Task: estimate the HISS + transition-state theory with r2SCAN prefactors result for V_O in amorphous In-Hf-Zn-O (In:Hf:Zn = 3:1:2 at. ratio) (mean over sites) (remark: a learned potential made the glass; not checked against measurements; leaves out hops that are too fast for the theory, which lowers the mean).
Answer: log10 of the lowest-barrier hop's rate per second (charge +2, the vacancy moves, at 250 °C) 7.2 and log10 of the lowest-barrier hop's rate per second (charge +2, the vacancy moves, at 400 °C) 8.5

Q: What does HISS + transition-state theory with r2SCAN prefactors give for a substitutional H on an O site in amorphous indium tungsten oxide (In/W = 5/1) (mean over sites) (remark: a learned potential made the glass; not checked against measurements; in r2SCAN it would probably ionise first at some sites)?
A: The log10 of the lowest-barrier hop's rate per second (charge +1, from H on metal to a hydroxyl, at 100 °C) is -4.0, the log10 of the lowest-barrier hop's rate per second (charge +1, from H on metal to a hydroxyl, at 250 °C) is 0.9 and the log10 of the lowest-barrier hop's rate per second (charge +1, from H on metal to a hydroxyl, at 400 °C) is 3.6.

Task: estimate the r2SCAN + transition-state theory result for fluorine interstitial defect in a-In-Zn-O, In/Zn = 5/1 (mean over sites) (remark: a learned potential made the glass; not checked against measurements; a lower hop is often missed; one hop doesn't show how mobile it is).
Answer: log10 of the lowest-barrier hop's rate per second (charge -1, F moves to another place, at 100 °C) -0.4, log10 of the lowest-barrier hop's rate per second (charge -1, F moves to another place, at 250 °C) 3.4 and log10 of the lowest-barrier hop's rate per second (charge -1, F moves to another place, at 400 °C) 5.5

Q: What does DD-PBE0 + transition-state theory with r2SCAN prefactors give for interstitial H in amorphous In-Ga-Sn oxide (In:Ga:Sn = 1:1:1) (mean over sites) (remark: a learned potential made the glass; not checked against measurements; in r2SCAN it would probably ionise first at some sites; a larger cell would probably lower r2SCAN's barrier at some sites)?
A: The log10 of the lowest-barrier hop's rate per second (charge -1, from H on metal to a hydroxyl, at 100 °C) is 0.5, the log10 of the lowest-barrier hop's rate per second (charge -1, from H on metal to a hydroxyl, at 250 °C) is 4.3 and the log10 of the lowest-barrier hop's rate per second (charge -1, from H on metal to a hydroxyl, at 400 °C) is 6.4.

Q: What does HISS + transition-state theory with r2SCAN prefactors give for the F_O defect in a-In-Ga-O (In/Ga = 1/1) (mean over sites) (remark: a learned potential made the glass; not checked against measurements; a lower hop is often missed; one hop doesn't show how mobile it is)?
A: The log10 of the lowest-barrier hop's rate per second (charge +1, F moves to another place, at 100 °C) is -5.1, the log10 of the lowest-barrier hop's rate per second (charge +1, F moves to another place, at 250 °C) is 0.0 and the log10 of the lowest-barrier hop's rate per second (charge +1, F moves to another place, at 400 °C) is 2.9.

Q: What does HSE06 + transition-state theory with r2SCAN prefactors give for F at an interstitial site in amorphous In-Ga-Zn oxide (In:Ga:Zn = 2:1:2 at. ratio) (mean over sites) (remark: a learned potential made the glass; not checked against measurements; a lower hop is often missed; one hop doesn't show how mobile it is)?
A: The log10 of the lowest-barrier hop's rate per second (charge -1, F moves to another place, at 100 °C) is 2.6, the log10 of the lowest-barrier hop's rate per second (charge -1, F moves to another place, at 250 °C) is 5.6 and the log10 of the lowest-barrier hop's rate per second (charge -1, F moves to another place, at 400 °C) is 7.3.

Q: What does HISS + transition-state theory with r2SCAN prefactors give for molecular N₂ at an interstitial site in a-In₂O₃ (mean over sites beside voids) (remark: a learned potential made the glass; not checked against measurements; a lower hop is often missed; one hop doesn't show how mobile it is)?
A: The log10 of the lowest-barrier hop's rate per second (charge 0, N2 moves to another place, at 100 °C) is -7.7, the log10 of the lowest-barrier hop's rate per second (charge 0, N2 moves to another place, at 250 °C) is -1.9 and the log10 of the lowest-barrier hop's rate per second (charge 0, N2 moves to another place, at 400 °C) is 1.3.

Task: estimate the DD-PBE0 + transition-state theory with r2SCAN prefactors result for V_O in amorphous In-Ga-Zn-O (In:Ga:Zn = 2:1:3 at. ratio) (mean over sites) (remark: a learned potential made the glass; not checked against measurements; in r2SCAN it would probably ionise first at most sites; a larger cell would probably lower r2SCAN's barrier at most sites).
Answer: log10 of the lowest-barrier hop's rate per second (charge 0, the vacancy moves, at 250 °C) -1.7 and log10 of the lowest-barrier hop's rate per second (charge 0, the vacancy moves, at 400 °C) 1.7

Task: estimate the DD-PBE0 + transition-state theory with r2SCAN prefactors result for a-InGaZnO₄ (cooled at 270 K/ps) with interstitial Cl (mean over sites) (remark: a learned potential made the glass; not checked against measurements; a lower hop is often missed; one hop doesn't show how mobile it is).
Answer: log10 of the lowest-barrier hop's rate per second (charge -1, Cl moves to another place, at 100 °C) -0.6, log10 of the lowest-barrier hop's rate per second (charge -1, Cl moves to another place, at 250 °C) 3.1 and log10 of the lowest-barrier hop's rate per second (charge -1, Cl moves to another place, at 400 °C) 5.2

Q: What does HISS + transition-state theory with r2SCAN prefactors give for an O vacancy holding one H in amorphous In-Sn oxide (In:Sn = 5:1) (mean over sites) (remark: a learned potential made the glass; not checked against measurements; in r2SCAN it would probably ionise first at most sites)?
A: The log10 of the lowest-barrier hop's rate per second (charge +1, H moves among the metals, at 100 °C) is -9.4, the log10 of the lowest-barrier hop's rate per second (charge +1, H moves among the metals, at 250 °C) is -2.9 and the log10 of the lowest-barrier hop's rate per second (charge +1, H moves among the metals, at 400 °C) is 0.7.

Task: estimate the HSE06 + transition-state theory with r2SCAN prefactors result for interstitial Cl in amorphous In-Ga-Zn oxide (In:Ga:Zn = 10:1:1) (mean over sites) (remark: a learned potential made the glass; not checked against measurements; a lower hop is often missed; one hop doesn't show how mobile it is).
Answer: log10 of the lowest-barrier hop's rate per second (charge -1, Cl moves to another place, at 100 °C) -12.1, log10 of the lowest-barrier hop's rate per second (charge -1, Cl moves to another place, at 250 °C) -4.8 and log10 of the lowest-barrier hop's rate per second (charge -1, Cl moves to another place, at 400 °C) -0.7

Task: estimate the HSE06 + transition-state theory with r2SCAN prefactors result for Cl_O in amorphous In-Ga-Zn-O (In:Ga:Zn = 3:2:1) (mean over sites) (remark: a learned potential made the glass; not checked against measurements; a lower hop is often missed; one hop doesn't show how mobile it is).
Answer: log10 of the lowest-barrier hop's rate per second (charge +1, Cl moves to another place, at 100 °C) -10.7, log10 of the lowest-barrier hop's rate per second (charge +1, Cl moves to another place, at 250 °C) -3.8 and log10 of the lowest-barrier hop's rate per second (charge +1, Cl moves to another place, at 400 °C) 0.0

Q: What does HISS + transition-state theory with r2SCAN prefactors give for H at an interstitial site in amorphous In-Ga-Zn oxide (In:Ga:Zn = 1:3:2 at. ratio) (mean over sites) (remark: a learned potential made the glass; not checked against measurements)?
A: The log10 of the lowest-barrier hop's rate per second (charge +1, the proton moves to another O, at 100 °C) is 3.5.

Q: What does HISS + transition-state theory with r2SCAN prefactors give for V_O in amorphous In-Sn-Zn-O (In:Sn:Zn = 3:1:2 at. ratio) (mean over sites) (remark: a learned potential made the glass; not checked against measurements; leaves out hops that are too fast for the theory, which lowers the mean)?
A: The log10 of the lowest-barrier hop's rate per second (charge +2, the vacancy moves, at 250 °C) is 6.0 and the log10 of the lowest-barrier hop's rate per second (charge +2, the vacancy moves, at 400 °C) is 7.6.

Q: What does DD-PBE0 + transition-state theory with r2SCAN prefactors give for V_O in amorphous Ga-Sn-Zn-O (Ga:Sn:Zn = 1:2:4 at. ratio) (mean over sites) (remark: a learned potential made the glass; not checked against measurements; in r2SCAN it would probably ionise first at most sites; a larger cell would probably lower r2SCAN's barrier at most sites)?
A: The log10 of the lowest-barrier hop's rate per second (charge 0, the vacancy moves, at 100 °C) is -6.6, the log10 of the lowest-barrier hop's rate per second (charge 0, the vacancy moves, at 250 °C) is -0.7 and the log10 of the lowest-barrier hop's rate per second (charge 0, the vacancy moves, at 400 °C) is 2.6.

Q: What does DD-PBE0 + transition-state theory with r2SCAN prefactors give for O-site vacancy in 2:1 Sn:Zn amorphous oxide (cation atomic ratio) (mean over sites) (remark: a learned potential made the glass; not checked against measurements)?
A: The log10 of the lowest-barrier hop's rate per second (charge +2, the vacancy moves, at 100 °C) is 3.9, the log10 of the lowest-barrier hop's rate per second (charge +2, the vacancy moves, at 250 °C) is 6.6 and the log10 of the lowest-barrier hop's rate per second (charge +2, the vacancy moves, at 400 °C) is 8.1.

Q: What does HISS + transition-state theory with r2SCAN prefactors give for O-site vacancy in 1:2 Sn:Zn amorphous oxide (cation atomic ratio) (mean over sites) (remark: a learned potential made the glass; not checked against measurements)?
A: The log10 of the lowest-barrier hop's rate per second (charge +2, the vacancy moves, at 100 °C) is 5.0, the log10 of the lowest-barrier hop's rate per second (charge +2, the vacancy moves, at 250 °C) is 7.3 and the log10 of the lowest-barrier hop's rate per second (charge +2, the vacancy moves, at 400 °C) is 8.5.

Q: What does HSE06 (relaxed in HSE06) + transition-state theory with r2SCAN prefactors give for H at an interstitial site in amorphous In-Sn-Zn oxide (In:Sn:Zn = 4:1:1 at. ratio) (mean over sites) (remark: a learned potential made the glass; not checked against measurements)?
A: The log10 of the lowest-barrier hop's rate per second (charge +1, the proton moves to another O, at 100 °C) is 6.5 and the log10 of the lowest-barrier hop's rate per second (charge +1, the proton moves to another O, at 250 °C) is 8.3.

Q: What does HSE06 + transition-state theory with r2SCAN prefactors give for a substitutional H on an O site in amorphous indium silicon oxide (In/Si = 5/1) (mean over sites) (remark: a learned potential made the glass; not checked against measurements; in r2SCAN it would probably ionise first at some sites)?
A: The log10 of the lowest-barrier hop's rate per second (charge +1, from H on metal to a hydroxyl, at 100 °C) is -1.9, the log10 of the lowest-barrier hop's rate per second (charge +1, from H on metal to a hydroxyl, at 250 °C) is 2.4 and the log10 of the lowest-barrier hop's rate per second (charge +1, from H on metal to a hydroxyl, at 400 °C) is 4.8.

Task: estimate the r2SCAN + transition-state theory result for the Cl_O defect in a-Ga-Zn-O (Ga/Zn = 2/1) (mean over sites) (remark: a learned potential made the glass; not checked against measurements; a lower hop is often missed; one hop doesn't show how mobile it is).
Answer: log10 of the lowest-barrier hop's rate per second (charge +1, Cl moves to another place, at 100 °C) -9.2, log10 of the lowest-barrier hop's rate per second (charge +1, Cl moves to another place, at 250 °C) -2.8 and log10 of the lowest-barrier hop's rate per second (charge +1, Cl moves to another place, at 400 °C) 0.8

Q: What does HISS + transition-state theory with r2SCAN prefactors give for V_OH defect (one H inside an O vacancy) in amorphous SnO₂ (mean over sites) (remark: a learned potential made the glass; not checked against measurements; in r2SCAN it would probably ionise first at some sites; leaves out hops that are too fast for the theory, which lowers the mean)?
A: The log10 of the lowest-barrier hop's rate per second (charge +1, from H on metal to a hydroxyl, at 100 °C) is -0.5, the log10 of the lowest-barrier hop's rate per second (charge +1, from H on metal to a hydroxyl, at 250 °C) is 3.5 and the log10 of the lowest-barrier hop's rate per second (charge +1, from H on metal to a hydroxyl, at 400 °C) is 5.7.

Task: estimate the DD-PBE0 + transition-state theory with r2SCAN prefactors result for interstitial Cl in amorphous In-Ga oxide (In:Ga = 1:2) (mean over sites) (remark: a learned potential made the glass; not checked against measurements; a lower hop is often missed; one hop doesn't show how mobile it is).
Answer: log10 of the lowest-barrier hop's rate per second (charge -1, Cl moves to another place, at 100 °C) -7.0, log10 of the lowest-barrier hop's rate per second (charge -1, Cl moves to another place, at 250 °C) -1.2 and log10 of the lowest-barrier hop's rate per second (charge -1, Cl moves to another place, at 400 °C) 2.0

Q: What does DD-PBE0 + transition-state theory with r2SCAN prefactors give for two H at a single O vacancy site in amorphous In Ga Zn oxide with In, Ga and Zn in the atomic ratio 1:1:2 (mean over sites) (remark: a learned potential made the glass; not checked against measurements; in r2SCAN it would probably ionise first at some sites)?
A: The log10 of the lowest-barrier hop's rate per second (charge 0, from two H on metals to H2, at 100 °C) is -2.9 and the log10 of the lowest-barrier hop's rate per second (charge 0, from two H on metals to H2, at 250 °C) is 1.8.